DFT results

H in place of one Mo atom 4.6 Å below the Si-terminated hexagonal MoSi2(10-11) surface (H sits at the side of the vacancy, whose formation is included) was studied in RPBE on rescaled rev-vdW-DF2 geometries (remark: the same calculation in rev-vdW-DF2 missed its lab check on pure metals), where its substitution energy E_sub, H on Mo site, μ_H = ½ μ(H2, gas), μ_Mo = μ(bulk Mo) equals 3.54 eV. Within r2SCAN, an extra C atom in amorphous W36Si14N50 (in one cell, at the highest saddle of the easiest endless path, with nearby atoms N 1.96, W 1.97, W 2.09, W 2.13 Å away) (remark: a learned potential made the glass) is found to have an imaginary frequency of C with host atoms frozen, lowest of three modes of 236 cm-1, a C vibrational frequency (host atoms fixed, middle of three modes) of 500 cm-1 and a C vibrational frequency (frozen host, highest of three modes) of 782 cm-1. Within harmonic transition-state theory on rev-vdW-DF2, the fragmentation of surface-bound Mo(NH3)(PF3) into surface-bound Mo(NH3) and PF3 on the (001) face of beta-Mo2N terminated by molybdenum and nitrogen (remark: this method missed its lab check on barriers; only an estimate, as no saddle converged) is found to have a log10(k1/s⁻¹), forward step, T = 200 °C of 12.4, a log10(k1/s⁻¹), forward step, T = 300 °C of 12.3, a log10(k1/s⁻¹), forward step, T = 400 °C of 12.3 and a log10 of the reverse rate constant in s⁻¹ at 300 °C, per site at unit coverages of 9.8. Within transition-state theory on r²SCAN+rVV10, an isolated Cu adatom at the B-type step (triangular microfacet) on Ag(111) (remark: this method missed its lab check on barriers; the prefactor is assumed, and may be tenfold off) is found to have an exchange rate per path for step descent at 25 °C of 2.1e+10 s⁻¹ and an exchange rate per path for step descent at 100 °C of 5.2e+10 s⁻¹.